## Al-to-Rh ligand transfer on Al/Rh-terminated RhAl(110) (Al(CH$_{3}$CH(CH$_{2}$)CH$_{3}$)3Cl* + Rh(CO)$_{2}$* → Al(CH$_{3}$CH(CH$_{2}$)CH$_{3}$)2Cl* + Rh(CH$_{3}$CH(CH$_{2}$)CH$_{3}$)(CO)$_{2}$*)
optB88-vdW//rev-vdW-DF2 results
remark: the same calculation in rev-vdW-DF2 missed its lab check
activation energy relative to the separately adsorbed reactants: 0.57 eV

## reaction NiCp2* + H* → Ni(Cp)* + CpH* on Si-terminated NiSi2(111)
optB88-vdW//rev-vdW-DF2 results
remark: the same calculation in rev-vdW-DF2 missed its lab check; the path may rise further; only an estimate, as no saddle converged
activation energy relative to the separately adsorbed reactants: 0.62 eV

## reaction H$_{2}$* + O* → OH* + H* on Ru(0001) precovered with 7.9 O per nm², supercell area of 1.02 nm²
optB88-vdW//rev-vdW-DF2 results
remark: the same calculation in rev-vdW-DF2 missed its lab check on clean surfaces' barriers
activation energy relative to the separately adsorbed reactants: 0.71 eV
reverse reaction barrier with respect to separately adsorbed products: 0.87 eV
E$_{TS}$(covered) − E$_{TS}$(clean), both relative to the gas phase: 0.72 eV

## surface reaction MoO$_{2}$F$_{2}$(ads) + Si(CH$_{3}$)$_{3}$(ads) → MoO$_{2}$F(ads) + SiF(CH$_{3}$)$_{3}$(ads) on Mo(110)
rev-vdW-DF2 results
remark: this method missed its lab check; a lower minimum lies just before the saddle; only an estimate, as no saddle converged; further bonds break past the saddle
activation energy relative to the separately adsorbed reactants: 1.53 eV

## reaction of surface-bound Mo(OH)N with one hydrogen adatom that leaves MoN and H$_{2}$O adsorbed on the Mo/N-terminated (001) face of beta-phase Mo$_{2}$N
optB88-vdW//rev-vdW-DF2 results
remark: the same calculation in rev-vdW-DF2 missed its lab check; the program warned about an electronic state; the saddle is only one stage's, and another may be higher; DFT didn't follow the whole path
activation energy relative to the separately adsorbed reactants: 2.21 eV

## conversion of IrCl3* + H* into IrCl2* + HCl* on the Si-terminated IrSi(011) slab (bulk cell with b < a < c)
optB88-vdW//rev-vdW-DF2 results
remark: the same calculation in rev-vdW-DF2 missed its lab check; a bond is so stretched that an adsorbate may be little more than its pieces; a lower path, on which other bonds change too, may exist
activation energy relative to the separately adsorbed reactants: 1.06 eV

## CH$_{3}$CH$_{2}$OH + I → CH$_{3}$CH$_{2}$O + HI reaction with all species adsorbed on Cu(111)
optB88-vdW//rev-vdW-DF2 results
remark: the same calculation in rev-vdW-DF2 missed its lab check; only an estimate, as no saddle converged
activation energy relative to the separately adsorbed reactants: 1.56 eV

## TaF$_{2}$(a) + H(a) → TaF(a) + HF(a) on an ε-TaN(10$\bar{1}$1) slab terminated by N atoms
optB88-vdW//rev-vdW-DF2 results
remark: the same calculation in rev-vdW-DF2 missed its lab check; freeing the products takes more than this barrier; only an estimate, as no saddle converged; a reactant or product has no intact minimum
activation energy relative to the separately adsorbed reactants: 2.85 eV

## reaction SiF* + H* → HF* + Si* on Ir(211)
RPBE//rev-vdW-DF2 results
activation energy relative to the separately adsorbed reactants: 2.10 eV

## the reaction HI* + Cl* → HCl* + I* on Rh(111)
rev-vdW-DF2 results
remark: this method missed its lab check
activation energy relative to the separately adsorbed reactants: 0.05 eV

## reaction of adsorbed TiI4 with adsorbed AlH2 to give adsorbed AlH2I and adsorbed TiI3 on Al-terminated γ-TiAl(110)
rev-vdW-DF2 results
remark: this method missed its lab check; an adsorbed state has a lower form, perhaps behind a barrier; the path may rise further; only an estimate, as no saddle converged; the top lies below the separated reactants or products
activation energy relative to the separately adsorbed reactants: -0.02 eV

## AlBr + H → Al + HBr (all species adsorbed on Al-terminated Al$_{3}$Ti(110))
rev-vdW-DF2 results
remark: this method missed its lab check; only an estimate, as no saddle converged
activation energy relative to the separately adsorbed reactants: 1.83 eV

## the reaction AlH(CH3)2Br* + TaBr4* → Ta(CH3)Br4* + AlH(CH3)Br* on Al-terminated Al3Ta(110)
rev-vdW-DF2 results
remark: this method missed its lab check; a lower path, on which other bonds change too, may exist; only an estimate, as no saddle converged
activation energy relative to the separately adsorbed reactants: 2.12 eV

## Langmuir–Hinshelwood step H$_{2}$O* + I* → HI* + OH* on the Ni-terminated (100) face of δ-Ni$_{2}$Si (lattice parameters b < a < c)
RPBE//rev-vdW-DF2 results
activation energy relative to the separately adsorbed reactants: 1.38 eV

## the reaction Ti(N(CH3)2)2* + H* → Ti(N(CH3)2)* + HN(CH3)2* on Si-terminated TiSi(210) (axes b < c < a)
rev-vdW-DF2 results
remark: this method missed its lab check; a lower minimum lies just before the saddle; only an estimate, as no saddle converged
activation energy relative to the separately adsorbed reactants: 1.33 eV

## reaction of Si$_{3}$H$_{8}$* with Cl* to form SiH$_{3}$SiH$_{2}$SiH$_{2}$* and HCl* on Si-terminated C49-TiSi$_{2}$(021) (cell with a < c < b)
r2SCAN+rVV10//rev-vdW-DF2 results
remark: the same calculation in rev-vdW-DF2 missed its lab check; an adsorbate has partly split
activation energy relative to the separately adsorbed reactants: 2.38 eV

## reaction MoF6* + Si* → MoF5* + SiF* on Si-terminated tetragonal MoSi2(112) precovered with 16.9 Si per nm², supercell area of 1.24 nm²
RPBE//rev-vdW-DF2 results
remark: the layer rearranges into a lower form than its reference; the surface itself rearranges; the layer has a lower arrangement that the search missed; the path may rise further; only an estimate, as no saddle converged
activation energy relative to the separately adsorbed reactants: 1.44 eV